* LiBSiO4 [I-4]: HSE06@PBE calculated smallest direct gap 8.784 eV
* orthorhombic ytterbium dihydride, uniaxially strained by +2% along [100]: HSE (remark: 4f levels left out) calculated smallest direct gap 5.113 eV
* Ge5SnN8 [Pm], ε_biax = +0.5% in the (100) plane: HSE calculated smallest direct gap 2.669 eV
* GeSiN2O [Cm], uniaxially strained by -3% along [100]: HSE06@PBE calculated smallest direct gap 4.972 eV